Q: What does HSE06 on r2SCAN geometries give for an O atom (bonded to 2 Ga and 1 Zn; to 1 In, 1 Ga and 1 Zn without the defect; 2.14 Å from the defect) at an O vacancy (charge +2; the missing O was bonded to 2 In, 1 Ga and 1 Zn; nearest metals Ga at 2.1 Å, In at 2.2 Å, In at 2.7 Å, Zn at 2.9 Å and Ga at 3.1 Å) in low-density a-InGaZnO4 model with ρ = 4.75 g·cm⁻³ (remark: such values missed their lab check; a learned potential made the glass; includes a lasting rearrangement of the glass)?
A: The quadrupole coupling C_Q of ¹⁷O is 4.75 MHz.